First-principles data

Within DFT-PBEsol, TiVWCo9 [R3m] (-2.4% biaxial strain in the (11-20) plane) is found to have a cell volume per atom of 11 A^3/atom.

GaSF [P3m1] (at 0.5 GPa) was studied in AK13, where its electron effective mass m* equals 0.40 m0.

Fe6Co2PdNi [P4mm] was studied in MACE-MPA-0 (machine-learned potential), where its lowest zone-centre optic mode frequency (negative when imaginary) equals 75.46 cm-1.

Within hybrid DFT (HSE06), antimony trioxide [P63mc, no. 186] (at 8 GPa) is found to have a volume strain εV of -6.193 %.

Within PBEsol+DMFT, Gd2NiZn3 [Pmm2] is found to have a largest persistent d-electron local moment in the paramagnet of 0.033 Bohr magnetons, a largest instantaneous d-shell magnetic moment of 0.990 Bohr magnetons and a quasiparticle mass enhancement of 1.048.

Within DFT (r2SCAN), AsAu3H3La3Sb2 [R3, no. 146] is found to have an electron effective mass m* of 0.66 m0.

Nb2Mn3Pd [P63/mmc] was studied in HISS (remark: doubtful: it relaxed to a cell whose proportions differ from the given one's by over 8%), where its cell volume per atom equals 14 A^3/atom.

distrontium iridium tetroxide [P2/m, no. 10] was studied in vdW-DF-cx (remark: doubtful: it includes the strain energy of another functional's geometry), where its enthalpy of formation equals -2.1 eV per atom.